Relaxed structures from a DFT study of these cases:
- a layer of atomic H on the Al/Ru-terminated RuAl(110) surface; 10.5 H atoms/nm²
- subsurface interstitial H under the Al/Ru-terminated RuAl(110) surface
- inward diffusion of H at the Al/Ru-terminated RuAl(110) surface
- outward diffusion of H at the Al/Ru-terminated RuAl(110) surface
- the transition state for diffusion of H into the Al/Ru-terminated RuAl(110) surface

They can include metastable forms, forms that only their symmetry keeps from distorting, and reference structures, such as a clean host or a free molecule. Many lattices were held, and may come from another functional. Learned potentials proposed many of the starting structures, and made any amorphous part.

A slab (36 Al, 8 H and 36 Ru atoms), relaxed in rev-vdW-DF2 with the first 24 atoms held:
80
Lattice="8.9748 0 0 -2.9916 8.4615 0 0 0 24.1" pbc="T T F"
Ru 4.487 0 5.5
Al 1.994 0.705 5.5
Ru -0.499 1.41 5.5
Al 5.983 2.115 5.5
Ru 3.49 2.821 5.5
Al 0.997 3.526 5.5
Ru -1.496 4.231 5.5
Al 4.986 4.936 5.5
Ru 2.493 5.641 5.5
Al 0 6.346 5.5
Ru -2.493 7.051 5.5
Al 3.989 7.756 5.5
Al 0 0 7.615
Ru 6.482 0.705 7.615
Al 3.989 1.41 7.615
Ru 1.496 2.115 7.615
Al -0.997 2.821 7.615
Ru 5.485 3.526 7.615
Al 2.992 4.231 7.615
Ru 0.499 4.936 7.615
Al -1.994 5.641 7.615
Ru 4.487 6.346 7.615
Al 1.994 7.051 7.615
Ru -0.499 7.756 7.615
Al 1.993 0.702 9.721
Ru -0.496 1.41 9.721
Al 5.98 2.103 9.712
Ru 3.485 2.818 9.728
Al 0.991 3.53 9.722
Ru 7.468 4.225 9.725
Al 4.976 4.941 9.713
Ru 2.485 5.655 9.701
Al -0.011 6.339 9.716
Ru 6.479 7.053 9.719
Al 3.992 7.759 9.721
Ru 1.495 8.445 9.702
Al 0.004 0.007 11.841
Ru 6.488 0.708 11.845
Al 3.99 1.296 11.805
Ru 1.508 2.118 11.847
Al -0.974 2.811 11.841
Ru 5.529 3.535 11.815
Al 2.921 4.319 11.801
Ru 0.48 4.948 11.847
Al 6.974 5.652 11.84
Ru 4.489 6.351 11.841
Al 1.995 7.054 11.841
Ru -0.509 7.736 11.847
H 4.05 3.018 12.447
Ru -0.498 1.414 13.949
Ru -2.493 7.052 13.941
Al 1.985 0.692 13.965
Al 5.98 2.099 13.975
Ru 3.456 2.812 13.997
Al 0.976 3.538 13.957
Ru 7.467 4.223 13.954
Al 4.981 4.944 13.958
Ru 2.494 5.644 13.955
Al -0.009 6.334 13.971
Al 3.986 7.762 13.952
Ru 1.49 8.456 13.954
Al 8.961 0.009 16.025
Al 7.938 2.814 16.021
Al 6.967 5.617 16.022
Al 1.984 7.038 16.037
Ru 6.471 0.687 16.139
Al 3.98 1.383 16.068
Ru 1.505 2.12 16.116
Ru 5.447 3.527 16.135
Al 2.972 4.262 16.063
Ru 4.517 6.361 16.111
Ru -0.511 7.754 16.13
Ru 0.527 4.943 16.191
H 1.64 0.593 17.094
H 5.684 2.008 17.129
H 0.517 3.375 17.104
H 4.58 4.844 17.126
H -0.436 6.157 17.117
H 3.604 7.574 17.122
H 1.588 5.306 17.414

A slab (36 Al, 8 H and 36 Ru atoms), relaxed in rev-vdW-DF2 with the first 24 atoms held:
80
Lattice="8.9748 0 0 -2.9916 8.4615 0 0 0 24.1" pbc="T T F"
Ru 4.487 0 5.5
Al 1.994 0.705 5.5
Ru -0.499 1.41 5.5
Al 5.983 2.115 5.5
Ru 3.49 2.821 5.5
Al 0.997 3.526 5.5
Ru -1.496 4.231 5.5
Al 4.986 4.936 5.5
Ru 2.493 5.641 5.5
Al 0 6.346 5.5
Ru -2.493 7.051 5.5
Al 3.989 7.756 5.5
Al 0 0 7.615
Ru 6.482 0.705 7.615
Al 3.989 1.41 7.615
Ru 1.496 2.115 7.615
Al -0.997 2.821 7.615
Ru 5.485 3.526 7.615
Al 2.992 4.231 7.615
Ru 0.499 4.936 7.615
Al -1.994 5.641 7.615
Ru 4.487 6.346 7.615
Al 1.994 7.051 7.615
Ru -0.499 7.756 7.615
Ru 4.487 0 9.717
Al 1.991 0.71 9.707
Ru 8.475 1.408 9.718
Al 5.982 2.117 9.717
Ru 3.489 2.821 9.717
Al 0.996 3.525 9.718
Ru -1.497 4.231 9.717
Al 4.985 4.934 9.716
Ru 2.491 5.64 9.718
Al 0 6.343 9.718
Ru 6.481 7.05 9.719
Al 3.988 7.754 9.718
Ru 6.485 0.71 11.831
Al 3.995 1.419 11.834
Ru 1.498 2.11 11.836
Al -0.988 2.82 11.826
Ru 5.494 3.529 11.84
Al 2.996 4.227 11.836
Ru 0.507 4.934 11.84
Al -1.985 5.645 11.833
Ru 4.489 6.339 11.833
Al 2.002 7.055 11.83
Ru -0.5 7.777 11.814
Al 5.979 8.457 11.84
Ru 4.49 0.011 13.934
Ru 8.47 1.409 13.938
Ru 3.484 2.817 13.939
Al 1.003 3.507 13.947
Ru 7.459 4.21 13.943
Al 4.974 4.932 13.947
Ru 2.484 5.635 13.948
Al 0.024 6.421 13.875
Ru 6.485 7.039 13.94
Al 3.986 7.753 13.931
Al 1.986 0.7 13.953
Al 5.968 2.104 13.959
H -0.635 5.125 15.017
Al 3.978 1.41 16.032
Al 7.931 2.76 16.042
Al 2.988 4.217 16.03
Al 1.965 7.032 16.014
Al 5.955 8.456 16.017
Ru 6.454 0.667 16.12
Ru 1.495 2.086 16.12
Ru 5.467 3.531 16.127
Al 6.886 5.67 16.121
Ru 4.478 6.365 16.099
Ru -0.497 7.755 16.114
Ru 0.566 4.89 16.246
H 1.59 0.562 17.096
H 5.721 2.013 17.117
H 0.525 3.306 17.138
H 4.558 4.834 17.106
H -0.444 6.185 17.101
H 3.598 7.577 17.133
H 1.611 5.228 17.477

A slab (36 Al, 8 H and 36 Ru atoms), relaxed in rev-vdW-DF2 with the first 24 atoms held:
80
Lattice="8.9748 0 0 -2.9916 8.4615 0 0 0 24.1" pbc="T T F"
Ru 4.487 0 5.5
Al 1.994 0.705 5.5
Ru -0.499 1.41 5.5
Al 5.983 2.115 5.5
Ru 3.49 2.821 5.5
Al 0.997 3.526 5.5
Ru -1.496 4.231 5.5
Al 4.986 4.936 5.5
Ru 2.493 5.641 5.5
Al 0 6.346 5.5
Ru -2.493 7.051 5.5
Al 3.989 7.756 5.5
Al 0 0 7.615
Ru 6.482 0.705 7.615
Al 3.989 1.41 7.615
Ru 1.496 2.115 7.615
Al -0.997 2.821 7.615
Ru 5.485 3.526 7.615
Al 2.992 4.231 7.615
Ru 0.499 4.936 7.615
Al -1.994 5.641 7.615
Ru 4.487 6.346 7.615
Al 1.994 7.051 7.615
Ru -0.499 7.756 7.615
Ru 4.487 0 9.717
Al 1.993 0.711 9.72
Ru -0.497 1.412 9.721
Al 5.985 2.114 9.714
Ru 3.493 2.821 9.718
Al 0.998 3.523 9.721
Ru 7.477 4.229 9.719
Al 4.985 4.937 9.714
Ru 2.491 5.643 9.716
Al -0.003 6.344 9.703
Ru -2.495 7.055 9.719
Al 3.988 7.759 9.716
Al 0 0.001 11.839
Ru 6.487 0.713 11.831
Al 3.984 1.397 11.832
Al -0.997 2.827 11.838
Ru 5.473 3.517 11.83
Al 2.982 4.237 11.825
Ru 0.497 4.955 11.824
Al 6.973 5.634 11.831
Ru 4.487 6.348 11.825
Al 2.002 7.059 11.839
Ru -0.494 7.741 11.821
Ru 1.494 2.115 11.852
Al 1.995 0.609 13.923
Ru 3.526 2.835 13.918
Al 0.936 3.602 13.921
Ru 7.457 4.23 13.95
Al 4.983 4.949 13.935
Ru 2.498 5.643 13.943
Ru 6.475 7.039 13.934
Al 3.988 7.768 13.936
Ru 1.491 8.459 13.943
Ru -0.485 1.419 13.955
Al 5.993 2.094 13.952
Al -0.008 6.335 13.954
H 2.106 2.322 14.71
Al 7.939 2.828 16.012
Al 2.973 4.26 16.047
Al 6.961 5.613 16.024
Al 1.991 7.039 16.024
Al 5.961 8.452 16.024
Ru 6.465 0.686 16.119
Al 3.993 1.385 16.064
Ru 5.437 3.521 16.11
Ru 4.511 6.352 16.092
Ru -0.508 7.755 16.121
Ru 1.463 2.103 16.216
Ru 0.525 4.952 16.18
H 1.604 0.53 17.129
H 6.334 2.255 17.101
H 0.457 3.423 17.139
H 4.627 4.855 17.119
H -0.455 6.147 17.108
H 3.641 7.585 17.112
H 1.575 5.322 17.407

A slab (36 Al, 8 H and 36 Ru atoms), relaxed in rev-vdW-DF2 with the first 24 atoms held:
80
Lattice="8.9748 0 0 -2.9916 8.4615 0 0 0 24.1" pbc="T T F"
Ru 4.487 0 5.5
Al 1.994 0.705 5.5
Ru -0.499 1.41 5.5
Al 5.983 2.115 5.5
Ru 3.49 2.821 5.5
Al 0.997 3.526 5.5
Ru -1.496 4.231 5.5
Al 4.986 4.936 5.5
Ru 2.493 5.641 5.5
Al 0 6.346 5.5
Ru -2.493 7.051 5.5
Al 3.989 7.756 5.5
Al 0 0 7.615
Ru 6.482 0.705 7.615
Al 3.989 1.41 7.615
Ru 1.496 2.115 7.615
Al -0.997 2.821 7.615
Ru 5.485 3.526 7.615
Al 2.992 4.231 7.615
Ru 0.499 4.936 7.615
Al -1.994 5.641 7.615
Ru 4.487 6.346 7.615
Al 1.994 7.051 7.615
Ru -0.499 7.756 7.615
Ru 4.486 0.001 9.716
Al 1.992 0.706 9.719
Ru -0.499 1.41 9.718
Al 5.983 2.117 9.715
Ru 3.488 2.819 9.717
Al 0.996 3.525 9.719
Ru -1.496 4.23 9.716
Al 4.986 4.934 9.716
Ru 2.492 5.641 9.716
Al -0.001 6.346 9.717
Ru -2.494 7.053 9.718
Al 3.987 7.757 9.716
Al 0.001 0.003 11.837
Ru 6.484 0.711 11.831
Al 3.989 1.406 11.834
Ru 1.498 2.116 11.844
Al -0.993 2.822 11.832
Ru 5.483 3.521 11.835
Al 2.991 4.234 11.829
Ru 0.503 4.94 11.838
Al -1.993 5.638 11.828
Ru 4.491 6.346 11.828
Al 1.999 7.055 11.826
Ru -0.496 7.756 11.838
Ru -0.494 1.419 13.941
Ru 3.495 2.824 13.932
Al 0.984 3.539 13.949
Ru 7.47 4.223 13.939
Al 4.983 4.936 13.94
Ru 2.496 5.649 13.93
Ru -2.488 7.045 13.926
Al 3.994 7.766 13.928
Ru 1.491 8.453 13.928
Al 1.991 0.694 13.959
Al 5.975 2.1 13.953
Al -0.008 6.332 13.951
H 3.023 2.65 15.592
Al 0.001 0.001 16.011
Al 7.939 2.831 16.001
Al 6.953 5.593 16.013
Al 1.994 7.048 16.013
Ru 6.504 0.681 16.116
Al 4.063 1.239 16.114
Ru 1.49 2.116 16.13
Ru 5.428 3.503 16.107
Al 2.956 4.414 16.087
Ru 4.528 6.375 16.093
Ru -0.514 7.729 16.115
Ru 0.515 4.949 16.178
H 1.593 0.545 17.074
H 6.356 2.246 17.091
H 0.452 3.388 17.1
H 4.649 4.873 17.117
H -0.468 6.123 17.12
H 3.656 7.587 17.125
H 1.548 5.287 17.431

A slab (36 Al, 8 H and 36 Ru atoms), relaxed in rev-vdW-DF2 with the first 24 atoms held:
80
Lattice="8.9748 0 0 -2.9916 8.4615 0 0 0 24.1" pbc="T T F"
Ru 4.487 0 5.5
Al 1.994 0.705 5.5
Ru -0.499 1.41 5.5
Al 5.983 2.115 5.5
Ru 3.49 2.821 5.5
Al 0.997 3.526 5.5
Ru -1.496 4.231 5.5
Al 4.986 4.936 5.5
Ru 2.493 5.641 5.5
Al 0 6.346 5.5
Ru -2.493 7.051 5.5
Al 3.989 7.756 5.5
Al 0 0 7.615
Ru 6.482 0.705 7.615
Al 3.989 1.41 7.615
Ru 1.496 2.115 7.615
Al -0.997 2.821 7.615
Ru 5.485 3.526 7.615
Al 2.992 4.231 7.615
Ru 0.499 4.936 7.615
Al -1.994 5.641 7.615
Ru 4.487 6.346 7.615
Al 1.994 7.051 7.615
Ru -0.499 7.756 7.615
Ru 4.486 0.002 9.716
Al 1.993 0.706 9.72
Ru -0.498 1.41 9.718
Al 5.984 2.118 9.716
Ru 3.489 2.82 9.717
Al 0.997 3.524 9.719
Ru -1.495 4.23 9.716
Al 4.987 4.934 9.717
Ru 2.493 5.64 9.716
Al 0 6.346 9.718
Ru -2.494 7.052 9.718
Al 3.988 7.757 9.716
Al 0.003 0.005 11.835
Ru 6.484 0.712 11.833
Al 3.989 1.409 11.836
Ru 1.5 2.117 11.846
Al -0.993 2.823 11.831
Ru 5.481 3.521 11.838
Al 2.994 4.231 11.832
Ru 0.505 4.938 11.837
Al -1.991 5.637 11.827
Ru 4.492 6.346 11.828
Al 2 7.054 11.819
Ru -0.495 7.756 11.838
Ru -0.495 1.42 13.94
Ru 3.494 2.823 13.95
Ru 7.468 4.224 13.939
Al 4.979 4.937 13.939
Ru 2.491 5.651 13.925
Al -0.013 6.331 13.947
Ru -2.491 7.045 13.922
Al 3.994 7.764 13.928
Ru 1.492 8.448 13.922
Al 1.99 0.692 13.957
Al 5.976 2.101 13.957
Al 0.982 3.538 13.95
H 3.055 2.665 15.646
Al 0.003 0.003 16.009
Al 7.924 2.826 16.009
Al 6.949 5.594 16.012
Al 1.989 7.048 16.011
Ru 6.505 0.681 16.122
Al 4.056 1.217 16.089
Ru 1.497 2.118 16.126
Ru 5.43 3.513 16.116
Al 2.945 4.429 16.078
Ru 4.527 6.378 16.096
Ru -0.52 7.724 16.116
Ru 0.508 4.951 16.179
H 1.609 0.55 17.076
H 5.699 1.992 17.11
H 0.462 3.388 17.089
H 4.588 4.86 17.113
H -0.467 6.128 17.125
H 3.624 7.577 17.121
H 1.551 5.284 17.428

A slab (36 Al, 8 H and 36 Ru atoms), relaxed in rev-vdW-DF2 with the first 24 atoms held:
80
Lattice="8.9748 0 0 -2.9916 8.4615 0 0 0 24.1" pbc="T T F"
Ru 4.487 0 5.5
Al 1.994 0.705 5.5
Ru -0.499 1.41 5.5
Al 5.983 2.115 5.5
Ru 3.49 2.821 5.5
Al 0.997 3.526 5.5
Ru -1.496 4.231 5.5
Al 4.986 4.936 5.5
Ru 2.493 5.641 5.5
Al 0 6.346 5.5
Ru -2.493 7.051 5.5
Al 3.989 7.756 5.5
Al 0 0 7.615
Ru 6.482 0.705 7.615
Al 3.989 1.41 7.615
Ru 1.496 2.115 7.615
Al -0.997 2.821 7.615
Ru 5.485 3.526 7.615
Al 2.992 4.231 7.615
Ru 0.499 4.936 7.615
Al -1.994 5.641 7.615
Ru 4.487 6.346 7.615
Al 1.994 7.051 7.615
Ru -0.499 7.756 7.615
Al 2.001 0.69 9.707
Ru -0.492 1.414 9.728
Al 5.987 2.116 9.714
Ru 3.491 2.819 9.721
Al 0.994 3.542 9.707
Ru 7.477 4.232 9.718
Al 4.985 4.934 9.716
Ru 2.494 5.646 9.719
Al 0 6.346 9.719
Ru 6.481 7.048 9.72
Al 3.992 7.76 9.714
Ru 1.498 8.46 9.718
Ru 6.487 0.709 11.833
Al 4.001 1.4 11.839
Ru 1.47 2.107 11.786
Al 7.97 2.834 11.841
Ru 5.481 3.521 11.834
Al 2.996 4.244 11.833
Ru 0.504 4.943 11.844
Al -1.992 5.638 11.836
Ru 4.489 6.349 11.83
Al 1.999 7.056 11.841
Ru -0.492 7.754 11.844
Al 5.984 8.45 11.842
H 2.08 2.326 13.335
Ru -0.484 1.42 13.938
Al 4.978 4.95 13.938
Ru 6.474 7.036 13.941
Al 3.993 7.769 13.941
Al 1.998 0.597 14.009
Al 5.998 2.094 13.956
Ru 3.535 2.836 13.983
Al 0.926 3.618 14.002
Ru 7.453 4.232 13.957
Ru 2.497 5.648 13.951
Al -0.01 6.337 13.968
Ru 1.497 8.456 13.951
Al 8.959 0.008 16.024
Al 7.935 2.811 16.018
Al 6.959 5.616 16.03
Al 1.983 7.037 16.038
Ru 6.476 0.685 16.127
Al 3.976 1.383 16.06
Ru 1.498 2.117 16.119
Ru 5.437 3.523 16.118
Al 2.964 4.255 16.052
Ru 4.513 6.362 16.102
Ru 0.519 4.947 16.207
Ru -0.511 7.746 16.151
H 1.63 0.59 17.101
H 5.701 2.013 17.117
H 0.513 3.374 17.112
H 4.576 4.841 17.113
H -0.464 6.145 17.139
H 3.603 7.574 17.118
H 1.592 5.31 17.419

A slab (36 Al, 8 H and 36 Ru atoms), relaxed in rev-vdW-DF2 with the first 24 atoms held:
80
Lattice="8.9748 0 0 -2.9916 8.4615 0 0 0 24.1" pbc="T T F"
Ru 4.487 0 5.5
Al 1.994 0.705 5.5
Ru -0.499 1.41 5.5
Al 5.983 2.115 5.5
Ru 3.49 2.821 5.5
Al 0.997 3.526 5.5
Ru -1.496 4.231 5.5
Al 4.986 4.936 5.5
Ru 2.493 5.641 5.5
Al 0 6.346 5.5
Ru -2.493 7.051 5.5
Al 3.989 7.756 5.5
Al 0 0 7.615
Ru 6.482 0.705 7.615
Al 3.989 1.41 7.615
Ru 1.496 2.115 7.615
Al -0.997 2.821 7.615
Ru 5.485 3.526 7.615
Al 2.992 4.231 7.615
Ru 0.499 4.936 7.615
Al -1.994 5.641 7.615
Ru 4.487 6.346 7.615
Al 1.994 7.051 7.615
Ru -0.499 7.756 7.615
Ru 4.487 0 9.717
Al 1.993 0.709 9.72
Ru -0.497 1.41 9.721
Al 5.984 2.114 9.715
Ru 3.49 2.819 9.719
Al 0.998 3.522 9.72
Ru 7.477 4.228 9.717
Al 4.985 4.935 9.715
Ru 2.491 5.642 9.717
Al -0.002 6.344 9.704
Ru 6.48 7.053 9.718
Al 3.988 7.759 9.716
Al 0.001 0.002 11.838
Ru 6.487 0.711 11.834
Al 3.986 1.398 11.835
Al -0.996 2.826 11.837
Ru 5.476 3.517 11.832
Al 2.984 4.234 11.829
Ru 0.498 4.952 11.821
Al 6.975 5.633 11.83
Ru 4.487 6.347 11.824
Al 2.002 7.059 11.838
Ru -0.493 7.741 11.821
Ru 1.496 2.116 11.856
Al 1.991 0.612 13.923
Ru 3.522 2.832 13.929
Al 0.931 3.6 13.918
Ru 7.455 4.229 13.948
Al 4.977 4.949 13.934
Ru 2.494 5.643 13.942
Ru 6.473 7.037 13.93
Al 3.986 7.763 13.935
Ru 1.491 8.459 13.946
Ru -0.491 1.417 13.951
Al 5.992 2.095 13.957
Al -0.011 6.335 13.952
H 2.097 2.329 14.72
Al 7.922 2.826 16.018
Al 2.966 4.264 16.045
Al 6.957 5.616 16.021
Al 1.983 7.037 16.025
Al 5.965 8.449 16.021
Ru 6.471 0.686 16.125
Al 3.985 1.383 16.058
Ru 5.434 3.526 16.118
Ru 4.51 6.358 16.094
Ru -0.509 7.753 16.123
Ru 1.449 2.1 16.218
Ru 0.519 4.952 16.182
H 1.617 0.529 17.135
H 5.728 2.029 17.121
H 0.466 3.421 17.14
H 4.581 4.843 17.114
H -0.454 6.151 17.111
H 3.606 7.572 17.112
H 1.577 5.321 17.403

A slab (36 Al, 8 H and 36 Ru atoms), relaxed in rev-vdW-DF2 with the first 24 atoms held:
80
Lattice="8.9748 0 0 -2.9916 8.4615 0 0 0 24.1" pbc="T T F"
Ru 4.487 0 5.5
Al 1.994 0.705 5.5
Ru -0.499 1.41 5.5
Al 5.983 2.115 5.5
Ru 3.49 2.821 5.5
Al 0.997 3.526 5.5
Ru -1.496 4.231 5.5
Al 4.986 4.936 5.5
Ru 2.493 5.641 5.5
Al 0 6.346 5.5
Ru -2.493 7.051 5.5
Al 3.989 7.756 5.5
Al 0 0 7.615
Ru 6.482 0.705 7.615
Al 3.989 1.41 7.615
Ru 1.496 2.115 7.615
Al -0.997 2.821 7.615
Ru 5.485 3.526 7.615
Al 2.992 4.231 7.615
Ru 0.499 4.936 7.615
Al -1.994 5.641 7.615
Ru 4.487 6.346 7.615
Al 1.994 7.051 7.615
Ru -0.499 7.756 7.615
Al 2 0.694 9.708
Ru -0.491 1.415 9.728
Al 5.987 2.112 9.715
Ru 3.492 2.815 9.719
Al 1 3.535 9.716
Ru 7.479 4.228 9.72
Al 4.989 4.937 9.714
Ru 2.488 5.658 9.703
Al -0.004 6.342 9.726
Ru -2.492 7.048 9.72
Al 3.994 7.763 9.714
Ru 1.496 8.458 9.721
Ru 6.485 0.707 11.837
Al 4 1.4 11.842
Ru 1.469 2.088 11.809
Al -1.001 2.828 11.846
Ru 5.489 3.518 11.835
Al 3.044 4.302 11.765
Al -1.986 5.638 11.838
Ru 4.501 6.363 11.832
Al 2 7.053 11.842
Ru -0.491 7.754 11.849
Al 5.983 8.452 11.843
Ru 0.509 4.933 11.854
H 2.275 3.076 12.911
Ru 8.475 1.409 13.947
Al 4.977 4.947 13.938
Ru 2.492 5.63 13.948
Ru -2.491 7.048 13.94
Al 3.983 7.755 13.946
Al 1.99 0.692 13.979
Al 5.99 2.094 13.959
Ru 3.528 2.821 13.991
Al 0.899 3.557 14.043
Ru 7.45 4.231 13.961
Al -0.01 6.334 13.967
Ru 1.491 8.451 13.95
Al 7.923 2.807 16.03
Al 6.957 5.621 16.028
Al 1.981 7.031 16.029
Al 5.965 8.46 16.025
Ru 6.472 0.677 16.13
Al 3.973 1.378 16.069
Ru 1.488 2.112 16.133
Ru 5.434 3.522 16.126
Al 2.959 4.248 16.056
Ru 4.509 6.354 16.104
Ru -0.511 7.753 16.132
Ru 0.515 4.947 16.211
H 1.618 0.569 17.1
H 5.709 2.015 17.123
H 0.501 3.373 17.12
H 4.572 4.836 17.121
H -0.457 6.165 17.132
H 3.601 7.566 17.119
H 1.589 5.3 17.424

A slab (36 Al, 8 H and 36 Ru atoms), relaxed in rev-vdW-DF2 with the first 24 atoms held:
80
Lattice="8.9748 0 0 -2.9916 8.4615 0 0 0 24.1" pbc="T T F"
Ru 4.487 0 5.5
Al 1.994 0.705 5.5
Ru -0.499 1.41 5.5
Al 5.983 2.115 5.5
Ru 3.49 2.821 5.5
Al 0.997 3.526 5.5
Ru -1.496 4.231 5.5
Al 4.986 4.936 5.5
Ru 2.493 5.641 5.5
Al 0 6.346 5.5
Ru -2.493 7.051 5.5
Al 3.989 7.756 5.5
Al 0 0 7.615
Ru 6.482 0.705 7.615
Al 3.989 1.41 7.615
Ru 1.496 2.115 7.615
Al -0.997 2.821 7.615
Ru 5.485 3.526 7.615
Al 2.992 4.231 7.615
Ru 0.499 4.936 7.615
Al -1.994 5.641 7.615
Ru 4.487 6.346 7.615
Al 1.994 7.051 7.615
Ru -0.499 7.756 7.615
Al 1.987 0.702 9.725
Ru -0.499 1.411 9.722
Al 5.984 2.115 9.715
Ru 3.49 2.804 9.705
Al 0.997 3.526 9.719
Ru -1.495 4.23 9.72
Al 4.987 4.935 9.713
Ru 2.485 5.653 9.702
Al -0.006 6.344 9.726
Ru 6.48 7.051 9.721
Al 3.989 7.758 9.718
Ru 1.491 8.459 9.719
Al 3.032 4.246 11.727
Al 0.008 0.005 11.835
Ru 6.484 0.709 11.835
Al 3.99 1.407 11.834
Al -0.996 2.822 11.839
Ru 5.487 3.52 11.836
Al -1.986 5.64 11.834
Ru 4.494 6.351 11.833
Al 1.998 7.055 11.827
Ru -0.494 7.757 11.85
Ru 1.499 2.126 11.852
Ru 0.509 4.932 11.851
H 2.537 4.077 13.492
Ru 8.457 1.397 13.946
Al 4.981 4.939 13.945
Ru 6.48 7.05 13.935
Al 3.987 7.768 13.942
Ru 1.482 8.453 13.942
Al 1.978 0.698 13.972
Al 5.978 2.099 13.962
Ru 3.503 2.78 13.956
Al 0.879 3.491 14.008
Ru 7.448 4.228 13.954
Ru 2.484 5.69 13.961
Al -0.021 6.333 13.964
Al 7.924 2.811 16.031
Al 6.956 5.618 16.026
Al 5.961 8.46 16.03
Ru 6.473 0.688 16.134
Al 3.969 1.381 16.058
Ru 1.486 2.109 16.131
Ru 5.441 3.525 16.129
Al 2.968 4.238 16.062
Ru 4.507 6.357 16.099
Al 1.965 7.053 16.056
Ru -0.524 7.75 16.13
Ru 0.523 4.943 16.189
H 1.619 0.572 17.101
H 5.678 2.007 17.122
H 0.504 3.38 17.111
H 4.582 4.842 17.119
H -0.452 6.156 17.114
H 3.597 7.575 17.116
H 1.585 5.313 17.409
